DFT results

Calculations on Cl4 F11 Sc5 [P4/mmm] with DFT-r2SCAN yield a crystallographic density Dx of 2.47 g/cm^3, an energy relative to the most stable decomposition products of 22 meV/atom and a cohesive energy of 5.50 eV atom⁻¹. Calculations on Al1 Ce1 Ni2 U1 [Cmmm] (nonmagnetic calculation) with DFT-r2SCAN yield a crystallographic density Dx of 9.51 g/cm^3, a cohesive energy of 4.74 eV atom⁻¹ and a N(EF) of 0.742 per eV per atom. With DFT-r2SCAN, we obtain for Zr3Cu4Si6 [I4/mmm] a crystallographic density Dx of 5.95 g/cm^3, an energy relative to the most stable decomposition products of -13 meV/atom, a cohesive energy of 5.20 eV atom⁻¹ and a N(EF) of 0.21 per eV per atom. With r²SCAN+rVV10, we obtain for Rb2Tl2In [Fmm2] a crystallographic density Dx of 6.08 g/cm^3, an energy relative to the most stable decomposition products of 28 meV/atom, a cohesive energy of 1.98 eV atom⁻¹ and a N(EF) of 0.06 per eV per atom.